HSE06 on r²SCAN geometries predicts that an O atom (bonded to 1 In, 1 Ga and 3 Zn; 3.19 Å from the defect) at an O vacancy holding one H (charge +1; as H on metal; the missing O was bonded to 1 Ga and 3 Zn; nearest metals Zn at 1.8 Å, Zn at 1.9 Å, Zn at 2.6 Å, Ga at 3.0 Å and In at 3.4 Å) in InGaZnO₄ in the amorphous phase (remark: such values missed their lab check; a learned potential made the glass) has a ¹⁷O quadrupolar coupling constant C_Q of -2.81 MHz.